Computed values

ZnCuNiLa [R3m] | r2SCAN | density of states at the Fermi level: 0.75 per eV per atom
InCaSr₂O [P4/mmm] | r2SCAN+rVV10 | Sr-site Vzz: -3.06 ×10²¹ V/m² | ηQ(Sr): 0.02 | abs(CQ) for Sr: 22.5 MHz | frequency of the uppermost Sr NQR line: 3.76 MHz | Ca-site Vzz: -6.66 ×10²¹ V/m² | ηQ(Ca): 0.00
Al₄Ag₂Sc₃ [C2/m] | r2SCAN | partial DOS of Sc 3d states at EF per eV and Sc atom: 1.13 | partial DOS of Ag 4d states at EF per eV and Ag atom: 0.091 | partial DOS of Al 3p states at EF per eV and Al atom: 0.30
AuCdRbS₂ [P2/c] | r2SCAN+rVV10 | E above hull: 3 meV atom⁻¹ | cohesive energy per atom: 3.26 eV atom⁻¹ | mass density: 5.72 g cm⁻³ | DFT+SOC formation energy: -0.825 eV atom⁻¹